Calculated properties

LDA predicts that a sheet of Ni2SnTe2 (two layers, parallel, Te over Te) has a density of states N(E) averaged over approximately EF ± 0.2 eV of 0.676 states/eV per atom and an interlayer binding energy Eb of the two sheets of 0.236 J m⁻².
HSE06 gives Cu3AsSe4 in P-43m a density of states N(E) averaged over approximately EF ± 0.4 eV of 0.227 states/eV per atom.